Simulation summary

Calculations on La2YO3 (P-3m1) (-2.4% biaxial strain in the (0001) plane) with GAM yield an average volume per atom of 16.3 Å3/atom.

With MACE-MPA-0 (machine-learned potential), we obtain for CoHgC4N4Se3S (P1) an average volume per atom of 23.5 Å3/atom.